Computed values

Task: estimate the HSE06+D3 result for a sheet of SiAsS (space group P-1, #2) (2-layer slab).
Answer: calculated Eg^dir 2.858 eV and orientationally averaged effective hole mass (harmonic average) 1.843 m_0

Task: estimate the r2SCAN+rVV10 result for the (10-10) surface of BaLa2Co (space group P-3m1) (10.5 Å film).
Answer: specific surface energy 0.65 J/m2

Q: What does TM give for Cd at the Li position (Cd_Li) in LiMnO₂ (space group Fddd, #70) (sublattice concentration 1/8)?
A: The net spin magnetic moment per cell is 0.999 Bohr magnetons and the largest local spin magnetic moment μ_spin is 4.347 Bohr magnetons.

Task: estimate the r2SCAN meta-GGA result for the (110) surface of Pd₈Sn (space group I4/mmm, #139) (film 11.7 angstroms in thickness).
Answer: specific surface energy 1.67 J/m2